formula  space group  method  result
tetragonal ScCrRh4In2  P4/mmm, #123  r²SCAN  states at the Fermi level 0.49 per eV per atom
monoclinic Li2LaPuSe4  P2/m, #10  r2SCAN+rVV10  volume 24.8 Å³ per atom
orthorhombic LiV(HPO4)2  P21212, #18  HSE06  theoretical band gap 3.09 eV
Hf3Pd2Zn7  R-3m  r²SCAN  states at Fermi level with spin-orbit coupling 0.54 per eV per atom